Calculated properties

## 4H-SiC, Ti replacing Si complexed with a C interstitial, 4H polytype, charge -1, spin 1/2, on the quasi-cubic site of Si, about Cs symmetry, nucleus: Si with 4 C at 1.84 to 1.91 Å, 4.39 Å from the atom with the most spin, mean of 2 alike
HSE06 results
remark: the isotropic part lacks core polarization
eigenvalue of A(²⁹Si) closest to zero: -13.8 MHz
intermediate-magnitude principal value of the ²⁹Si hyperfine tensor: -14.0 MHz
silicon-29 hyperfine interaction along the principal axis of strongest coupling: -17.2 MHz